Se$_2$SnTe$_2$Zr (P3m1) / r2SCAN+rVV10 / density 5.962 g/cm^3 / mean nearest-neighbour distance 2.785 angstrom / unit-cell parameter a 3.930 angstrom / length of lattice vector c 12.97 angstrom / average of the 6 shortest interatomic distances from the Sn site 2.824 angstrom
Ga$_2$Pd$_2$ScY (P$\bar{3}$m1) / DFT-r2SCAN / density 7.223 g/cm^3 / mean nearest-neighbour distance 2.713 angstrom / unit-cell parameter a 4.413 angstrom / length of lattice vector c 6.627 angstrom / average of the 3 shortest interatomic distances from the Pd site 2.548 angstrom
tetragonal K<sub>2</sub>NaAsBr<sub>2</sub>Cl<sub>4</sub> (I4/mmm) / DFT-r2SCAN / density 2.715 g/cm^3 / mean nearest-neighbour distance 2.767 angstrom / unit-cell parameter a 7.299 angstrom / length of lattice vector c 10.97 angstrom / average of the 12 shortest interatomic distances from the K site 3.728 angstrom
Sr2MgAu (R3m) / DFT-r2SCAN / density 4.396 g/cm^3 / mean nearest-neighbour distance 3.066 angstrom / unit-cell parameter a 4.658 angstrom / length of lattice vector c 23.91 angstrom / average of the 3 shortest interatomic distances from the Au site 2.689 angstrom
AgCdCuSe$_2$SiTe$_2$ (P1) / DFT-HSE06 / density 5.585 g/cm^3 / mean nearest-neighbour distance 2.472 angstrom / unit-cell parameter a 6.031 angstrom / b-axis length 6.052 angstrom / length of lattice vector c 7.213 angstrom / mean bond length at the Cu site for 4-fold coordination 2.524 angstrom
CuGa$_2$Ru (Fm$\bar{3}$m) / DFT-r2SCAN / density 9.425 g/cm^3 / mean nearest-neighbour distance 2.591 angstrom / unit-cell parameter a 5.984 angstrom / average of the 8 shortest interatomic distances from the Ga site 2.591 angstrom
C$_8$Ge$_3$Mo$_2$Ti$_3$ (P3m1) / DFT-r2SCAN / density 5.324 g/cm^3 / mean nearest-neighbour distance 2.002 angstrom / unit-cell parameter a 3.245 angstrom / length of lattice vector c 22.22 angstrom / average of the 4 shortest interatomic distances from the Ge site 1.996 angstrom
In2Al5As4Bi3 (R3m) / DFT-r2SCAN / density 5.426 g/cm^3 / mean nearest-neighbour distance 2.560 angstrom / unit-cell parameter a 4.295 angstrom / length of lattice vector c 74.20 angstrom / average of the 4 shortest interatomic distances from the Bi site 2.750 angstrom
CLi$_2$S$_3$ (P2$_1$/m) / r2SCAN+D3(BJ) / density 1.757 g/cm^3 / mean nearest-neighbour distance 1.930 angstrom / unit-cell parameter a 3.970 angstrom / b-axis length 11.21 angstrom / length of lattice vector c 5.271 angstrom / angle β between the conventional lattice vectors a and c 100.3 °
N$_2$TaW (P3m1) / DFT-PBEsol / density 13.34 g/cm^3 / mean nearest-neighbour distance 1.961 angstrom / unit-cell parameter a 3.030 angstrom / length of lattice vector c 6.147 angstrom / average of the 4 shortest interatomic distances from the Ta site 2.047 angstrom
S$_8$SnV$_2$W (Pmm2) / r2SCAN+D3(BJ) / density 4.848 g/cm^3 / mean nearest-neighbour distance 2.403 angstrom / unit-cell parameter a 3.265 angstrom / b-axis length 12.11 angstrom / length of lattice vector c 5.724 angstrom / average of the 6 shortest interatomic distances from the Sn site 2.531 angstrom
AgGeP (R3m) / DFT-r2SCAN / density 5.287 g/cm^3 / mean nearest-neighbour distance 2.363 angstrom / unit-cell parameter a 3.576 angstrom / length of lattice vector c 17.99 angstrom / average of the 2 shortest interatomic distances from the Ag site 2.446 angstrom